[LDA (VWN)] Ta2GeSeTe (P3m1): density of states within about 0.2 eV of the Fermi level = 0.325 states/eV per atom
[EAM (force field)] Pt2Al3 (P63/mmc, #194), at 6 GPa (remark: doubtful: it relaxed to a cell whose proportions differ from the given one's by over 8%): volume = 16.5 Å³ per atom
[GGA-PBEsol] MoCr4Zn (F-43m, #216) (remark: without LO-TO splitting): top optical phonon = 420 cm⁻¹
[DFT-LDA] Ga3Al3Sb2PAs3 (Cm): calculated smallest direct gap = 0.894 eV